DFT results

compound & space group & case & method & remark & result \\
\hline
tetragonal BiPd$_6$Ti & P4/mmm, tetragonal & neutral point defect Ti$_\text{Bi}$, 32-atom cell, from the pure elements & DFT (PBEsol) & - & E$_{form}$ -1.51 eV \\
paramontroseite vanadium dioxide & - & point defect Sn$_\text{V}$, 1 in 8 & DFT (PBEsol) & - & a 9.370 angstrom; cell length b 2.882 angstrom; lattice constant c 4.845 angstrom; average of the 6 shortest interatomic distances from the doping site 2.045 angstrom; atomic volume change ΔΩ/Ω$_0$ 4.679 % \\
monoclinic SnIn$_2$Br$_2$I$_2$ & C2/m, monoclinic & (001) surface, 15.0 Å film & PET-OMat-S (machine-learned potential) & - & surface energy per unit area 0.08 J/m^2 \\
orthorhombic V$_3$C & Pnma, orthorhombic & (010) surface, 16.4 Å film & r2SCAN meta-GGA & - & density of electronic states g(E) within roughly 0.2 eV on either side of the Fermi level 0.840 states/eV per atom \\
hexagonal In$_5$Sr & P6/mmm, hexagonal & neutral point defect V$_\text{Sr}$, 36-atom cell, Sr-rich & BEEF-vdW & doubtful: it includes the strain energy of another functional's geometry & E$_{form}$ 1.54 eV \\
monoclinic BiPd$_2$Ca$_2$ & C2/c, monoclinic & (010) surface, 5.6 Å film & HSE06 hybrid DFT & - & calculated band gap 0.00 eV \\
orthorhombic Al$_5$Ru$_6$P & Immm, orthorhombic & (001) surface, 12.5 Å film & r2SCAN meta-GGA & - & electron work function 4.73 eV \\
monoclinic SnBa$_2$Te$_3$ & C2/c, monoclinic & (001) surface, 9.0 Å film & WC & doubtful: it includes the strain energy of another functional's geometry & surface energy per unit area 0.39 J/m^2 \\
rhombohedral InCu$_2$Ba & R$\bar{3}$m, rhombohedral & (11$\bar{2}$0) surface, 9.0 Å film & HSE06 hybrid DFT & - & density of electronic states g(E) within roughly 0.2 eV on either side of the Fermi level 0.518 states/eV per atom \\
monoclinic Al$_4$NiPt$_4$Ru$_3$ & Cm, monoclinic & point defect Au$_\text{Pt}$ (next to 3 Al and 5 Ru), 1 in 12 & TM & doubtful: it includes the strain energy of another functional's geometry & ΔE$_{sub}$ 0.86 eV \\
HfPt2NiSi4 & Pm & Al substituting for Si (next to 2 Ni), 1 in 16 & r²SCAN+SOC & - & density of electronic states g(E) within roughly 0.4 eV on either side of the Fermi level 0.345 states/eV per atom \\
orthorhombic Ti$_2$WNbO$_8$ & Cmm2, orthorhombic & neutral point defect H$_\text{i}$, 24-atom cell & SG4 & - & density of electronic states g(E) within roughly 0.4 eV on either side of the Fermi level 0.462 states/eV per atom \\